1. MgBi2O6 (P42/mnm), Cr substituting for Mg, 1 in 4: r²SCAN a-axis lattice constant 4.845 Å, c lattice constant 9.826 Å, average distance from the impurity site to the 6 nearest atoms 2.007 Å, relative variation of the volume per atom 0.461 %
2. Sc4InAlN6 (scandium indium aluminum nitride) (P3m1), P_N (site 1 of 6), 1/24 substitution: r²SCAN a-axis lattice constant 3.187 Å, c lattice constant 15.49 Å, average distance from the impurity site to the 6 nearest atoms 2.397 Å, relative variation of the volume per atom 2.602 %